Simulation summary

DFT-r2SCAN run on Y2Hf2O5S2 [I4/mmm] finished: Raman shift of the strongest line = 612 cm⁻¹, area fraction of the most intense Raman line in per cent = 33, absolute Raman efficiency of the dominant peak = 160 ×10⁻⁹ per cm per sr, total Raman scattering efficiency = 470 ×10⁻⁹ per cm per sr, Tr(ε∞)/3 = 4.79
DFT-r2SCAN run on Li3GdSb2 [P-3m1], at 300 K finished: a-axis lattice thermal conductivity = 5.0 W/mK, b-direction phonon thermal conductivity kph = 5.0 W/mK, κL along c = 4.8 W/mK
DFT-r2SCAN run on ScSbO3 [R3m] (remark: signs depend on the cell's orientation) finished: electrooptic constant r33 = -6.11 pm/V, electrooptic constant r22 = -3.01 pm/V, electrooptic constant r51 = -1.93 pm/V, electrooptic constant r13 = -1.86 pm/V
DFT-r2SCAN run on Zr2Pd2InBi [I-42d], at 600 K finished: lattice component of thermal conductivity (κl) = 3.7 W/mK, phonon thermal conductivity of the isotopically pure crystal = 3.8 W/mK, phonon thermal conductivity κph in grains of size 100 nm = 2.3 W/mK, lattice thermal diffusivity = 2.0 mm²/s, constant-volume volumetric heat capacity ρc_v = 1.86 MJ/(m³ K), anharmonic phonon line width in % of frequency (heat-capacity-weighted average) = 1.4
DFT-HSE06 run on pyrite-type magnesium peroxide finished: optical permittivity ε_opt = 2.76, refr. index = 1.66, linear birefringence = 0.000, below-bandgap Fresnel reflectance = 0.062, electronic contribution to the polarizability = 2.49 Å³ per formula unit
HSE06 + spin-orbit coupling run on La4Ti3O12 [R-3], hole carriers finished: maximum S²σ/τ at 300 K = 19 ×10¹⁰ W/(m K² s), maximum S²σ/τ at 600 K = 25 ×10¹⁰ W/(m K² s), maximum S²σ/τ at 900 K = 27 ×10¹⁰ W/(m K² s)
DFT-r2SCAN run on Ba2Cu2ZrS5 [C2/m] finished: ε(0) = 28.2
r2SCAN and HSE06 run on CaAgF5 [P-1] (remark: has imaginary modes) finished: ωLO,max = 649 cm⁻¹